Computed values

| Formula | Symmetry | System | Method | Result |
|---|---|---|---|---|
| CdRhNiIn | F-43m | - | MACE-MPA-0 (machine-learned potential) | lowest optical phonon at the zone centre (negative if imaginary) 127.6 cm⁻¹ |
| ordered Si0.5Ge0.5O2 | Cc | +0.8% biaxial strain in the (001) plane | r2SCAN | lowest optical phonon at the zone centre (negative if imaginary) 30.78 cm⁻¹; mean electronic relative permittivity 2.331; long-wavelength refractive index (mean over directions) 1.527 |
| RuNi2Cu | P-6m2 | +1% biaxial strain in the (11-20) plane, other dimensions held | r2SCAN | lowest optical phonon at the zone centre (negative if imaginary) 90.88 cm⁻¹ |
| PtNO2F6 | Cmmm | - | rVV10 | lowest optical phonon at the zone centre (negative if imaginary) -25.89 cm⁻¹ |
| NaLiSrSiO4 | I-4 | -3% biaxial strain in the (001) plane | r²SCAN+D4 | lowest optical phonon at the zone centre (negative if imaginary) 143.5 cm⁻¹; mean electronic relative permittivity 2.813; long-wavelength refractive index (mean over directions) 1.677; birefringence (extraordinary less ordinary index) 0.015 |
| delafossite AgInO2 | - | +2% uniaxial strain along [11-20] | SOGGA | lowest optical phonon at the zone centre (negative if imaginary) 83.87 cm⁻¹ |
| ordered W0.5Mo0.5Se2 | Cm | - | optB88-vdW | lowest optical phonon at the zone centre (negative if imaginary) 98.42 cm⁻¹ |
| In2PAs | I-42d | - | PET-OMAD-S (machine-learned potential) | lowest optical phonon at the zone centre (negative if imaginary) 57.04 cm⁻¹; mean lattice thermal conductivity at 300 K 31.59 W/(m K); lattice thermal conductivity across the c axis at 300 K 31.59 W/(m K); lattice thermal conductivity along the c axis at 300 K 31.56 W/(m K); mean lattice thermal conductivity at 300 K with a single isotope of each element 31.67 W/(m K) |